First-principles data

compound, space group, method, atomic volume [Å³/atom]
BaLaAl₂Ge₂, P3̄m1, PET-OMAD-S (machine-learned potential), 25.2
SrCa₂As₂P, Amm2, MACE-MPA-0 (machine-learned potential), 27.1
In3GaP3Sb, Amm2, HSE06, 26.4
Cu3Au-type AuAg₃, -, HISS, 17.6
CoCu3Sn6, P21/c, PET-OMat-S (machine-learned potential), 20.4
ZnAlGaSeTe₃, P1, PBEsol+D3(BJ), 26.9
Rb4K4Ag4AsP3, Cm, PET-OMAD-S+D3(BJ) (machine-learned potential), 27.0
TiV₂C, Cmcm, PBEsol, 11.2
BaSr₂Pd₂Cd₂, C2/c, PET-OMat-S (machine-learned potential), 31.1
Hf₂Ti₂Te₃S₃Se₂, P1, rev-vdW-DF2, 24.4
MgPt₄NiPd₃, Fmm2, EAM (force field), 14.8
Sr₂CdO₃, P3̄m1, HSE06, 15.5
Cs₅CuSb₂, R3̄m, PET-MAD-S 1.6 (machine-learned potential), 43.7
TiWGe4, F222, r2SCAN, 15.5
NbCuSn, Pnma, PBEsol, 16.8
CuPtSb, F4̄3m, PBEsol, 18.6